[HISS] Sb2S3 in P21/c, nanosheet, 2 layers: theoretical band-gap energy = 2.9 eV; vs observed: bulk Sb2S3 (stibnite, Pnma): band gap 1.72 eV
[HSE12s] intermetallic Sr2AgAl in P21/m, (010) surface plane, 4.7 Å film: theoretical band-gap energy = 0.0 eV
[LDA] CaCu2GaGe in Imm2, (100) surface, 12.0 Å film: theoretical band-gap energy = 0.0 eV
[HSE06] CaPtSn in P-62m, (10-10) surface, 19.1 Å film: theoretical band-gap energy = 0.0 eV
[HSEsol] AuCu3-type YbTl3 (remark: 4f levels left out): theoretical band-gap energy = 0.0 eV
[HSE06] tantalum vanadium silicide TaVSi in Pnma, (001) surface plane, 3.9 Å film: theoretical band-gap energy = 0.0 eV
[HSE06] iridium silicide Ir2Si in Pnma, (100) surface plane, 7.9 Å film: theoretical band-gap energy = 0.0 eV
[HSE06] NiCu2Al3 in P4/mmm, (101) surface, 11.2 Å film: theoretical band-gap energy = 0.0 eV
[GGA-PBEsol] intermetallic Ba2AgIn2 in C2/m, (010) surface plane, 5.2 Å film: theoretical band-gap energy = 0.0 eV
[HSEsol] TiP2O6F2 in P-3: theoretical band-gap energy = 4.6 eV
[HSE06] intermetallic Rh8Pt in I4/mmm, (110) surface plane, 11.4 Å film: theoretical band-gap energy = 0.0 eV
[HISS] gadolinium oxide Gd2O3, (11-20)-oriented film, about 7 Å thick: theoretical band-gap energy = 4.3 eV
[LDA] intermetallic Pt2CuGa in I4/mmm, (100) surface plane, 4.0 Å film: theoretical band-gap energy = 0.0 eV
[HSE06] Ti3CoS6 in R-3, (11-20) surface, 5.7 Å film: theoretical band-gap energy = 0.0 eV; vs observed: bulk Co0.3333TiS2 (alloy): band gap 0 eV (a metal, no gap)
[LAK] indium gallium nitride In2GaN3 in P-3m1: theoretical band-gap energy = 1.2 eV
[optB88-vdW] W2S3Se in Cm, nanosheet, 2 layers: theoretical band-gap energy = 1.2 eV
[HSE06] calcium niobium boride CaNbB4 in P6/mmm: theoretical band-gap energy = 0.0 eV
[WC] Ca2CdSi in Fm-3m: theoretical band-gap energy = 0.0 eV
[HSE06] Cs4KH5 in R-3m: theoretical band-gap energy = 3.3 eV
[HSE06] scandium indium aluminum nitride ScIn3AlN5 in Imm2: theoretical band-gap energy = 1.5 eV
[HSE06] Sc5ZrSb6 in C2/m, (010) surface, 12.3 Å film: theoretical band-gap energy = 0.0 eV
[PBEsol+DMFT] intermetallic La2Ru2Al in Immm, (100) surface plane, 4.0 Å film: theoretical band-gap energy = 0.0 eV
[r²SCAN+D3(BJ)] rubidium oxide RbO2 in C2/c, (010) surface plane, 4.5 Å film: theoretical band-gap energy = 0.0 eV
[LDA] magnesium indium nitride Mg4In2N in I41/amd, (110) surface plane, 7.7 Å film: theoretical band-gap energy = 0.0 eV
[HSE06] Sr2GeAsSb in P-1, (100) surface plane, 13.5 Å film: theoretical band-gap energy = 0.9 eV
[GGA-PBEsol] intermetallic LaYNiCu in Amm2, (010) surface plane, 5.6 Å film: theoretical band-gap energy = 0.0 eV
[HISS+SOC] intermetallic InBi in Pmmn: theoretical band-gap energy = 0.0 eV
[HSE06] intermetallic ZrRuFeSn in P-43m: theoretical band-gap energy = 1.2 eV
[HSE06] intermetallic Rh5NiAl4 in P4/mmm, (110) surface plane, 8.4 Å film: theoretical band-gap energy = 0.0 eV
[r²SCAN+SOC] lanthanum platinum germanide LaPtGe3 in P2/m: theoretical band-gap energy = 0.0 eV
[PBEsol+SOC] MnRh2Ga in Fm-3m, (110) surface, 4.2 Å film: theoretical band-gap energy = 0.0 eV
[HSE06] Sr4Ca3, (110) film, about 10 Å thick ({110} on the underlying cubic axes), with Sc for the outermost Ca: theoretical band-gap energy = 0.0 eV